1. Al-site Cl at the [1-10] symmetric tilt Σ3 (112) grain boundary in CsCl-type RhAl, substituting on the most open Al site, one solute atom per 0.87 nm²: r2SCAN meta-GGA (remark: not checked against measurements) solute segregation energy, referenced to a substitutional site in bulk RhAl (negative values favour segregation) -0.75 eV
2. a regular Ga atom (as a self-trapping site) near the interface of amorphous HfO2 on amorphous InGaZnO4, 6.4 Å into the amorphous InGaZnO4 from interface 1, at a site bonded to 4 O: r2SCAN meta-GGA (remark: one site in one model; shallow levels aren't counted) charge state stable throughout the band gap of amorphous InGaZnO4 0.00 e
3. non-crystalline Si3N4 with 4.3 surface NH2 and 4.3 surface NH per square nanometer, reaction N-H* + Ru(tmm)(CO)3 → N-Ru(CO)3(tmm·H)* (Ru(tmm)(CO)3 = tricarbonyl(trimethylenemethane)ruthenium) at a full inhibitor layer of 2,2,6,6-tetramethyl-3,5-heptanedione (enol) (bound by Hthd + NH2* → C11H19O2* + NH3; 1.7 per nm²), 1.16 nm² cell, gas at 10 Pa: transition-state theory on rev-vdW-DF2//r2SCAN+rVV10 (remark: not checked against measurements; from a constrained structure, not a true saddle; its edge-sharing tetrahedra may be unusually reactive; one patch of a glass that a learned potential made; the slab has a lower form; with estimated vibrations) log10(k/s⁻¹) from the adsorbed state at 250 °C -29.6
4. gaseous Ga(CF3)⁻, doublet, anion of: (trifluoromethyl)gallium: ωB97X-D3(BJ) zero-point energy EZP 0.320 eV, ω_min (harmonic) 133 cm⁻¹, maximum harmonic vibrational wavenumber 1115 cm⁻¹
5. the gas-phase reaction Ga(NMe2)(OH)2 → Ga(NMe2)(OH) + OH: a collision-limit estimate on ωB97M(2)//PBE0-D3(BJ) (remark: not checked against measurements) log10 k∞ (s⁻¹), upper bound, 200 °C -29.6, log10 k∞ (s⁻¹), upper bound, 300 °C -21.3, log10 k∞ (s⁻¹), upper bound, 400 °C -15.4
6. a shorted capacitor of wurtzite AlN (0001) between Ti-ended TiN(111) electrodes, 6 cation planes thick, rock-salt TiN strained to fit the film, abrupt single-domain model: LDA on r2SCAN+rVV10 geometries (remark: the same calculation in HSE06 missed its lab check; the film is so thin that its interfaces distort its middle; sensitive to spin) electron barrier Φe at the interface with negative bound polarization charge 1.95 eV, φBn at the interface where P points from the film into the electrode 2.15 eV, Schottky barrier for holes ΦBp (P away from the contact) 2.39 eV, hole Schottky barrier height with polarization pointing toward the interface 2.18 eV
7. CH3CNC* on the Ni-terminated δ-Ni2Si(100) surface (axes b < a < c): r2SCAN+rVV10//rev-vdW-DF2 (remark: the same calculation in rev-vdW-DF2 missed its lab check) ΔE_form with CH4, NH3 and H2 gases as the energy reference 4.69 eV
8. gas-phase dissociative electron attachment e⁻ + LaMe2(OH) → LaMe(OH) + CH3⁻: CCSD(T)//ωB97X-D3(BJ) (remark: not checked against measurements) thermodynamic energy threshold E_thr at 0 K 2.53 eV
9. LaRu2Si2 [No. 139], r2SCAN structure: LAK + Boltzmann transport with a constant relaxation time (remark: the same calculation in r2SCAN missed its lab check on Hall coefficients for a constant mean free path; so anisotropic that a polycrystal's value can lie far from the mean) low-field ordinary Hall constant at 295 K for a field applied along the a direction (positive if hole-like) 3.84 ×10⁻¹⁰ m³/C, RH (ordinary, B → 0, B ∥ c, T = 295 K, negative if electron-like) 4.61 ×10⁻¹⁰ m³/C, directionally averaged low-field Hall coefficient R0 at T = 295 K 4.09 ×10⁻¹⁰ m³/C
10. otherwise H-covered Si(001)-2×1, reaction C2H2(g) → C2H2* (addition to dangling bonds; one C atom bonds to each site) at the two atoms of one dimer (bare Ge and bare Ge), 2.36 nm² cell: transition-state theory on ωB97M-V//r2SCAN+rVV10 with a CCSD(T) cluster correction (remark: r2SCAN+rVV10 missed its lab check on barriers) log10 of the reaction rate per free site in s⁻¹ from the gas at 1 Torr and 400 °C 2.8, log10 of the reaction rate per free site in s⁻¹ from the gas at 1 Torr and 600 °C 2.8, log10 of the reaction rate per free site in s⁻¹ from the gas at 1 Torr and 800 °C 2.9, log10 of the reaction rate per free site in s⁻¹ from the gas at 1 Torr and 1000 °C 3.0, log10 k_ads→TS (k in s⁻¹) at 400 °C 9.0, log10 k_ads→TS (k in s⁻¹) at 600 °C 9.7
11. clean Ru(0001), reaction [C2H3O2]* + Hf(OtBu)4 → OtBu* + [C2H3O2]Hf(OtBu)3* (Hf(OtBu)4 = tetrakis(tert-butoxo)hafnium) at a full inhibitor layer of acetic acid (bound by AcOH → C2H3O2* + ½ H2; 7.6 per nm²), 1.57 nm² cell, gas at 10 Pa: transition-state theory on r2SCAN+rVV10 (remark: not checked against measurements; a surface atom is drawn up, over an unknown barrier; from a constrained structure, not a true saddle; with estimated vibrations) log10(ν / s⁻¹) of the reaction out of the adsorbed state at 250 °C 11.8, log10(k/s⁻¹) from the adsorbed state at 250 °C -53.8
12. 2H-WS2 [P63/mmc], interstitial Co, with the pure elements as reservoirs: r2SCAN+rVV10 with HSE06 band edges (remark: a lower state may be missing; not checked against measurements) E_form (EF at midgap) 1.54 eV, stable charge state q at midgap EF 0.00 e
13. boron carbide [No. 8], chromium interstitial: r2SCAN with HSE06 band edges (remark: a lower state may be missing; such peaks were too low in GaN) emission peak energy for radiative electron capture in charge state +1 1.94 eV
14. the aqueous cleavage of the B-N bond of B(OH)2-NHB(NH2)2 (a cluster model of boron nitride) by water, 3 further explicit waters, in pure water, associative path: PBE0-D3(BJ)/SMD//B3LYP-D4 (remark: this method missed its lab check) Gibbs energy of activation at 25 °C taken as the largest increase from the reactants or any preceding minimum 77.6 kJ/mol, log10 of the per-bond transition state theory rate in s⁻¹ at 25 °C in pure H2O -0.8
15. amorphous ternary oxide containing indium and zinc in a mole ratio of 1 to 5, In atom (bonded to 5 O and 1 H; to 5 O without the defect; 2.07 Å from the defect) at interstitial H (charge -1; as H on metal; nearest metals Zn at 1.6 Å, In at 2.1 Å, Zn at 2.6 Å, Zn at 3.2 Å and Zn at 3.2 Å): r2SCAN meta-GGA (remark: not checked against measurements; a learned potential made the glass; usually not the lowest form at this charge; without the cell's charged background, about 0.2 eV higher per unit of positive charge; with the core hole its sign may differ) In 1s BE shift (initial state only) vs. mean In BE of the defect-free film 0.10 eV, In 1s binding energy shift without final-state effects, relative to the same atom in the absence of the defect -0.12 eV
16. otherwise H-passivated Si(111) surface, reaction SiHCl3(g) → SiHCl2* + Cl* (dissociative adsorption) at two neighbouring top atoms (bare Si and bare Si), 1.15 nm² cell: rev-vdW-DF2//r2SCAN+rVV10 (remark: r2SCAN+rVV10 missed its lab check on barriers) activation barrier relative to the adsorbed state 0.09 eV, ETS relative to separated reactants -0.27 eV, activation energy of the reverse reaction 2.35 eV, overall kinetic barrier (largest cumulative energy climb between any state and a later one) 0.09 eV
17. clean Ru(0001) surface versus an a-TiO2 surface with 4.1 OH groups per nm², initial uptake of bis(2,4-dimethylpentadienyl)ruthenium with no inhibitor, precursor at 10 Pa: transition-state theory on rev-vdW-DF2//r2SCAN+rVV10 (no better than guessing on published processes) (remark: this method missed its lab check on sticking probabilities; first steps on ideal surfaces, not a film's selectivity; one patch of a glass that a learned potential made; this approach missed its lab check on selectivity; uptake on Ru(0001) may be too high) log10 of the uptake rate ratio of Ru(0001) to TiO2 at 250 °C 3.9, log10 of the uptake rate ratio of Ru(0001) to TiO2 at 350 °C 3.5
18. the gas-phase reaction SiH2Br2 → SiHBr2 + H: ωB97M-V//PBE0-D3(BJ) in PySCF (remark: not checked against measurements) ΔrH(298 K) 377.6 kJ/mol
19. the aqueous cleavage of the Sn-O bond of Sn(OH)3-OSn(OH)3 (a cluster model of SnO2) by HF2⁻ with NH4⁺, 3 further explicit waters, etchant at 1 mol/L, its parts already together, a path on which the metal first binds the new group: LC-ωPBE-D3(BJ)/SMD//B3LYP-D4 (remark: this method missed its lab check; includes the metal's uptake of water; the metal may hold too few waters; forms with a further bridge, which can be much lower, were left out) relative Gibbs energy of the post-reaction complex (25 °C, separated reactants as zero) -95.1 kJ/mol
20. the gas-phase reaction MgCp(OiPr) → MgCp + OiPr: a collision-limit estimate on r2SCAN-D4//PBE0-D3(BJ) (remark: not checked against measurements) log10 k∞ (s⁻¹), upper bound, 200 °C -23.9, log10 k∞ (s⁻¹), upper bound, 300 °C -16.6, log10 k∞ (s⁻¹), upper bound, 400 °C -11.4
21. the aqueous cleavage of the Si-H bond of Si(SiH3)2(OH)-H (a cluster model of silicon) by F⁻, 3 further explicit waters, etchant at 1 mol/L, associative path: ωB97M-V/SMD//B3LYP-D4 (remark: this method missed its lab check) electronic energy of the reactant complex relative to the isolated reactants -45.5 kJ/mol, electronic energy of transition state 1 (silicon–fluorine bond formation) referenced to the infinitely separated reactants -29.5 kJ/mol, ΔEel(separated reactants → intermediate adduct) -39.8 kJ/mol, electronic energy of the second transition state relative to the separated reactants (Si-H breaks and 2 H transfers) 22.6 kJ/mol, ΔEel(separated reactants → product complex) -80.1 kJ/mol
22. isolated neutral K–Pb diatomic system, lowest electronic state found, head-on collision, by centre-of-mass energy: scalar-relativistic MP2 (remark: not checked against measurements) r_min at 300 eV 0.890 Å, r_min at 1000 eV 0.641 Å, r_min at 3000 eV 0.4488 Å
23. amorphous mixed oxide of indium, gallium and zinc in the atomic proportions 5:1:3, O atom (bonded to 2 In and 2 Zn; 3.11 Å from the defect) at an O vacancy holding two H (charge 0; as two H on metals; the missing O was bonded to 3 In and 1 Zn; nearest metals In at 2.0 Å, In at 2.5 Å, Zn at 2.5 Å, In at 2.7 Å and In at 2.8 Å): LAK on r2SCAN geometries (remark: such values missed their lab check; a learned potential made the glass; includes a lasting rearrangement of the glass) nuclear quadrupole coupling constant C_Q of ¹⁷O 2.60 MHz
24. GaMe3 adsorbed on bare monoclinic HfO2(-111), coverage 0.76 per nm², intact: r2SCAN+rVV10 (remark: not checked against measurements) adsorbate binding energy Eb (more negative = stronger binding) -1.60 eV